## Ti6N in P-31m, neutral vacant Ti site, 28-site supercell
r2SCAN results
average displacement of first-nearest-neighbor atoms away from the defect site: 0.099 Å
greatest distance moved by any host atom: 0.107 Å

## V2O5 in Cc, neutral vacant O site (site 4 of 5), 28-site supercell
r2SCAN results
average displacement of first-nearest-neighbor atoms away from the defect site: -0.049 Å
greatest distance moved by any host atom: 0.940 Å